First-principles data

| Formula | Method | Remark | d(B_ads–Ir_surf), shortest [Å] | d(H_ads–Ir_surf), shortest [Å] | d(O_ads–Ir_surf), shortest [Å] | d(C_ads–Ir_surf), shortest [Å] | d(B–H) in the adsorbate [Å] | d(B–O) in the adsorbate [Å] |
|---|---|---|---|---|---|---|---|---|
| BH2OC(CH3)(CHC(CH3)(O))* on Ir(100) | rev-vdW-DF2 | a bond is so stretched that an adsorbate may be little more than its pieces; a lower, chelated state may have been missed; some starts fell apart, so it may be short-lived | 2.22 | 1.67 | 2.01 | 2.10 | 1.20 | 1.46 |